Computed values

We ran r2SCAN+rVV10//rev-vdW-DF2 on RhF₅ adsorbed on Si-terminated MnP-type RhSi(011) (axes b < a < c) (remark: the same calculation in rev-vdW-DF2 missed its lab check) and found that its adsorption energy (negative if bound) is -7.40 eV and its formation energy (against Rh(s), HF(g) and H2(g)) is -0.83 eV.